Calculated properties

When the point defect Ti_Y in cubic O₃Y₂ (Ia3̄, No. 206) (on the Y site with 6 O neighbours at a mean 2.28 Å, net spin 0 μB at charge +1 and 1 μB at charge 0) is calculated with r²SCAN (remark: the host also self-traps holes; such barriers missed their lab check, and real ones can be far lower), the classical hole-capture energy barrier from the crossing of the configuration-coordinate curves, initial charge 0 is 1.11 eV and the Marcus barrier for hole capture in charge state 0 is 1.03 eV.

We ran DD-r2SCAN on the point defect Nb_In in ZB InP (net spin 1 μB at charge +1 and 2 μB at charge 0) (remark: from an extrapolated curve; such barriers missed their lab check, and real ones can be far lower) and found that its classical hole-capture energy barrier from the crossing of the configuration-coordinate curves, initial charge 0 is 0.43 eV.

We ran HISS on the point defect Ag_Al in wurtzite AlN (P6₃mc, No. 186) (net spin 2 μB at charge 0 and 1 μB at charge -1) (remark: from an extrapolated curve; such barriers missed their lab check, and real ones can be far lower) and found that its classical hole-capture energy barrier from the crossing of the configuration-coordinate curves, initial charge -1 is 1.11 eV.

When a vanadium-for-silicon substitution in sinoite (N₂OSi₂) (net spin 2 μB at charge -1 and 3 μB at charge -2) is calculated with HSE06 (remark: such barriers missed their lab check, and real ones can be far lower), the classical electron-capture energy barrier from the crossing of the configuration-coordinate curves, initial charge -1 is 0.12 eV and the Marcus barrier for electron capture in charge state -1 is 0.12 eV.

When the Sn_In-W_In associate in GaInO₄Zn (P2/m, No. 10) (with its cations ordered, on the In site with 6 O neighbours at a mean 2.19 Å and the In site with 6 O neighbours at a mean 2.19 Å, net spin 1 μB at charge +3 and 2 μB at charge +2, in a metastable form at charge +3) is calculated with HSE06 (remark: the pair isn't bound at some charges; such barriers missed their lab check, and real ones can be far lower), the classical electron-capture energy barrier from the crossing of the configuration-coordinate curves, initial charge +3 is 0.01 eV, the Marcus barrier for electron capture in charge state +3 is 0.01 eV and the Marcus barrier for hole capture in charge state +2 is 0.40 eV.

We ran HISS on the C_Si-Hf_Si associate in β-N₄Si₃ (net spin 0 μB at charge -2 and 1 μB at charge -3) (remark: it has rearranged away from the named sites; such barriers missed their lab check, and real ones can be far lower) and found that its classical electron-capture energy barrier from the crossing of the configuration-coordinate curves, initial charge -2 is 0.08 eV and its Marcus barrier for electron capture in charge state -2 is 0.05 eV.

We ran r²SCAN on Mg on Si's site next to Mg on Si's site in 4H-SiC (P63mc) (on the hexagonal site of Si and the quasi-cubic site of Si, net spin 5 μB at charge +1 and 4 μB at charge 0, in a metastable form at charge 0) (remark: the spin is unsure; one charge would lose its carrier to a band; such barriers missed their lab check, and real ones can be far lower) and found that its classical hole-capture energy barrier from the crossing of the configuration-coordinate curves, initial charge 0 is 0.04 eV and its Marcus barrier for hole capture in charge state 0 is 0.04 eV.

When the point defect Mo_Ga in β-Ga₂O₃ (on the Ga site with 6 O neighbours at a mean 2.00 Å, net spin 0 μB at charge +3 and 1 μB at charge +2, in a metastable form at charge +3) is calculated with HSE06 (remark: from an extrapolated curve; such barriers missed their lab check, and real ones can be far lower), the classical electron-capture energy barrier from the crossing of the configuration-coordinate curves, initial charge +3 is 0.89 eV.